| compound | case | theory | remark | min E$_{seg}$ vs. substitutional solute in bulk NiAl (E$_{seg}$ < 0: segregation favored) [eV] |
|---|---|---|---|---|
| Si substituting for Ni at the Σ3 (112)[1-10] symmetric tilt grain boundary in NiAl with the CsCl structure | 0.80 nm² per solute atom | RPBE | not checked against measurements | -0.53 |
| substitutional Ni on Al sites at the NiAl(110)/O-terminated α-quartz SiO$_{2}$(0001) coincidence interface | 15:8 surface-cell coincidence at 30° rotation, SiO$_{2}$ strained by 2.9% and 0.8%, one antisite atom per 1.74 nm² | PBEsol | not checked against measurements; an idealized interface, with no sites tried inside the SiO2; the partner has distorted | -0.31 |